Computed values

Pd2P4SO11 in P2 by r2SCANh (remark: doubtful: the cell and its end members may not have kept one structure) → mixing energy relative to PdP2O6 and PdP2S6 in the Pmna structure 55.5 meV per atom
Pd2P4S11O in P2, #3 by r2SCANh (remark: doubtful: the cell and its end members may not have kept one structure) → mixing energy relative to PdP2O6 and PdP2S6 in the Pmna structure 16.24 meV per atom